compound	space group	system	method	remark	result
β-trisilicon tetranitride	-	Ir-on-Si substitution, charge +1, atom: Si with 4 N at 1.70 to 1.76 Å, 2.9 Å from the defect	HSE06 ΔSCF on r²SCAN geometries	such values missed their lab check; the frozen core may make Si's shifts 10 to 20% too large	ΔEB(Si 2p) relative to the perfect crystal 0.71 eV
surface reaction between Al(CH₃)₃Cl* and RuCl(CO)₃* giving Ru(CH₃)Cl(CO)₃* and Al(CH₃)₂Cl* on ruthenium (0001)	-	-	RPBE//rev-vdW-DF2	this method puts whole depositions too far uphill; a bond is so stretched that an adsorbate may be little more than its pieces	ΔrE for separately adsorbed species 0.80 eV
amorphous indium-zinc oxide (1:1 In:Zn)	-	In atom (bonded to 5 O and 1 H; to 6 O without the defect; 1.98 Å from the defect) at an O vacancy holding one H (charge +1; as H on metal; the missing O was bonded to 4 In; nearest metals In at 2.1 Å, In at 2.1 Å, In at 2.4 Å, In at 2.5 Å and In at 3.6 Å)	HSE06 on r²SCAN geometries	such values missed their lab check, which had only other elements; a learned potential made the glass	C_Q (e²qQ/h) of ¹¹⁵In 94 MHz
Pca2₁ HfO₂ with Gd on 3.12% and Ta on 3.12% of the cation sites	-	zero stress, single Hf₃₀GdTaO₆₄ SQS, homogeneous polarization switching via Pbcm, O ions crossing the cation planes	r²SCAN+rVV10	this method missed its lab check; real films switch at far lower fields	theoretical intrinsic coercivity from the steepest slope of the polarization-reversal path, forward 18.0 MV/cm; intrinsic Ec from the steepest slope of the path (backward) 18.7 MV/cm
isolated neutral As–Rh atom pair	-	lowest state identified, atoms colliding head-on, vs. initial relative kinetic energy	scalar-relativistic MP2	not checked against measurements	closest-approach distance at 30 eV 1.329 angstrom; closest-approach distance at 100 eV 1.101 angstrom; closest-approach distance at 300 eV 0.871 angstrom; closest-approach distance at 1000 eV 0.629 angstrom; closest-approach distance at 3000 eV 0.4554 angstrom
Ce-doped orthorhombic Pbcn Hf₀.₅Zr₀.₅O₂ with 6.25% of cation sites doped	-	in-plane lattice fixed to the polar phase's (111) plane at +2% biaxial strain, most stable orientation of this phase, one Hf₁₅Zr₁₅Ce₂O₆₄ special quasirandom structure	r²SCAN	not checked against measurements	shortest pseudocubic lattice parameter 5.071 angstrom; intermediate axis length of the pseudocubic unit cell 5.240 angstrom; longest cell edge in the pseudocubic setting 5.566 angstrom
OH-terminated amorphous InGaZnO₄ (6.9 OH nm⁻²)	-	tricarbonyl(trimethylenemethane)ruthenium adsorbed on a full inhibitor layer of (dimethylamino)trimethylsilane (bound by SiMe3(NMe2) + H* → SiC3H9* + C2H7N; 3.4 per nm²), less one molecule per cell,, 1.16 nm² supercell	transition-state theory on optB88-vdW//r²SCAN+rVV10	not checked against measurements; one patch of a glass that a learned potential made; the slab has a lower form; with estimated vibrations	activation energy for molecular desorption from the Arrhenius equation at 250 °C 0.65 eV; base-10 logarithm of the rate constant for desorption of the intact molecule in s⁻¹ at 150 °C 9.8; base-10 logarithm of the rate constant for desorption of the intact molecule in s⁻¹ at 250 °C 11.3; base-10 logarithm of the rate constant for desorption of the intact molecule in s⁻¹ at 350 °C 12.3
low-density a-SiO₂	-	one CO molecule, lowest-energy interstitial site of one cell, centre 3.28 Å from the nearest pristine host atom, shortest contact with the host C···O 3.23 Å	r²SCAN+rVV10	not checked against measurements; the glass is a bond-switching model	dissolution energy (referenced to the free gas, negative if favorable) -0.31 eV; zero-point energy correction to the solution energy 0.02 eV
an isolated pair of neutral Si and Tl atoms	-	lowest electronic state found, relative to the separate atoms	scalar-relativistic PBE0	not checked against measurements	E_int at R = 0.25 Å 10547.5 eV; E_int at R = 0.3 Å 6771.2 eV; E_int at R = 0.35 Å 4569.4 eV; E_int at R = 0.4 Å 3190.3 eV; E_int at R = 0.45 Å 2274.1 eV; E_int at R = 0.5 Å 1653.0 eV
first intermediate in the aqueous cleavage of the Si-Ge bond of Si(GeH3)2F-GeH3 (a cluster model of SiGe) by water	-	3 further explicit waters, in pure water, associative path; at this point: adduct	B3LYP-D4/C-PCM	-	distance between the central Si and the leaving Ge 2.400 angstrom; length of the new Si-O bond 1.892 angstrom; angle θ between the newly formed bond and the bond to the leaving group (LG) 90 deg
ruthenium monoaluminide (RuAl)	Pm3̄m, #221	fully relaxed (110)[11̄1] shear deformation	GGA-PBEsol	-	shear component of the Cauchy stress at an imposed shear strain of 1.4% 1.38 GPa; shear component of the Cauchy stress at an imposed shear strain of 3.5% 3.44 GPa; shear component of the Cauchy stress at an imposed shear strain of 7% 6.85 GPa; shear component of the Cauchy stress at an imposed shear strain of 10.5% 10.1 GPa; shear component of the Cauchy stress at an imposed shear strain of 14% 13.1 GPa; shear component of the Cauchy stress at an imposed shear strain of 17.5% 15.4 GPa
Σ75 (7-51)[11-2] symmetric tilt grain boundary in diamond-cubic Si	-	-	r²SCAN	not checked against measurements	interfacial energy of the grain boundary 0.507 J/m^2; BFV (boundary free volume per unit area) 0.04 angstrom
added Li atom in a-SiCN:H (H content 39 at.%)	-	+1 charge state, Fermi level at the middle of the gap, averaged over supercells using the most stable site in each	r²SCAN+rVV10 on r²SCAN geometries	not checked against measurements; the glass is a bond-switching model; the glass settled further in some cells	E_sol (ref. bulk Li) -0.59 eV; solution energy relative to a free Li atom -2.21 eV
bare cubic TaN(100), distorted	-	surface Ta atom (bonded to 5 N, and to O of the adsorbate; 0.6 Å below the adsorbate-free surface's top heavy atom; one of 2 alike) beside reacted EtCOOH (split into C3H5O2 (on Ta) and H (on Ta)), coverage 0.65 per nm²	PBEsol ΔSCF on r²SCAN+rVV10 geometries	its lab check passed, but had no case like this; the thin slab distorts; the surface is metastable, as it has a lower form; the slab is probably too thin, so it may be 0.4 eV off; other products may be lower	Ta 4f7/2 binding energy shift relative to the substrate peak -0.13 eV
the reaction SiH2Cl2* → SiHCl2* + H* on Si-terminated C54-TiSi2(111) precovered with 8.8 Br per nm²	-	1.36 nm² cell	harmonic transition-state theory on RPBE//rev-vdW-DF2	the layer has a lower arrangement that the search missed; the surface itself rearranges; counts from the reactant's rearranged layer; the top may be too high, as its layer is in a higher form than the reactant's; the search may have missed a lower arrangement of the layer; may include a further rebuilding of the surface; the layer is metastable	log10(reaction probability per collision from the gas) at 300 °C, site blocking by the layer ignored -30.1
vacancy-compensated antipolar Pbca-HfO₂ (12.5 cation% Al, 6.25 cation% Ce, 3.12% of O sites vacant)	-	fully relaxed, single Hf₂₆Al₄Ce₂O₆₂ SQS	HSE06 on r²SCAN+rVV10 geometries	not checked against measurements	highest occupied level relative to that of the polar Pca2_1 phase, aligned at the anions -0.03 eV; CBM relative to the polar Pca21 phase's CBM, anion-aligned 0.01 eV